Computed values

Hf$_{2}$ZrS$_{6}$, nanosheet, +1% in-plane biaxial strain / DFT (PBEsol) (remark: doubtful) / mean electron mass 0.46 m_e
tetragonal Au$_{3}$Ag$_{3}$Sn$_{2}$ in P4mm, P = 10 GPa / PET-OMat-S (machine-learned potential) / volume 18 Å³/atom
cubic La$_{3}$AlB in Pm$\bar{3}$m, at the lattice parameters of La$_{3}$AlC / DFT (PBE) / density of states within about 0.2 eV of the Fermi level 0.975 states/eV per atom
monoclinic Ba$_{2}$SiN$_{2}$Cl$_{2}$ in C2/m, P = 2 GPa / DFT (PBE) / shear modulus (Hill average) 11.73 GPa / Young's modulus (Hill average) 32.05 GPa
orthorhombic Pb$_{2}$ZrSiO$_{6}$ in Amm2 / MACE-MPA-0 (machine-learned potential) (remark: without LO-TO splitting) / top optical phonon 857 cm-1
rhombohedral CrMoC$_{2}$ in R$\bar{3}$m / RPBE (remark: doubtful: it includes the strain energy of another functional's geometry) / energy of formation 0.1 eV/atom
tetragonal ordered Hf$_{0.75}$Zr$_{0.25}$O$_{2}$ in P$\bar{4}$m2 / TPSS / mean electron mass 1.02 m_e
cubic BaSnO$_{3}$ / LAK / shear modulus (Hill average) 101.7 GPa / Young's modulus (Hill average) 251.4 GPa / elastic constant C11 283.4 GPa / elastic constant C12 96.00 GPa / elastic constant C44 107.4 GPa; vs expt.: shear modulus 99.9 GPa (cubic, ceramic, 298 K, about 95% dense), Young's modulus 244 GPa (cubic, ceramic)
hexagonal ordered NbS$_{0.5}$Se$_{1.5}$ in P$\bar{6}$m2 / DFT-LDA (remark: doubtful: it includes the strain energy of another functional's geometry) / energy of formation -1.0 eV/atom
monoclinic HfV$_{3}$O$_{8}$ in C2/m / DFT (PBE) (remark: doubtful: it includes the strain energy of another functional's geometry) / energy of formation -2.6 eV/atom
AgCu2AuSn2 in I4mm, +1% biaxial strain in the (100) plane / DFT (PBE) / density of states within about 0.2 eV of the Fermi level 0.341 states/eV per atom / energy relative to the unstrained cell 1.442 meV/atom / mean in-plane stress, positive in tension 1.128 GPa
trigonal AlBN$_{2}$ in P3m1, [1$\bar{1}$00]–[11$\bar{2}$0] shear strain: +1.5% / HSE06@PBE / calculated band gap 5.6 eV